{"formula": "perovskite-phase SrTiO3 with Ca occupying 2 of the Sr sites and Hf occupying 2 of the Ti sites in 8 formula units", "case": "one quasirandom arrangement, vanishing stress tensor, sp. gr. P1", "xc": "DFT (PBEsol)", "remark": "not checked against measurements", "highest zone-center optical phonon (40-atom cell, no LO-TO splitting) [cm-1]": 830}